Computed values

At the PET-OMAD-S (machine-learned potential) level, tetragonal Zn$_{2}$TeSe [P$\bar{4}$m2, no. 115] shows a cell volume per atom of 25 Å^3/atom.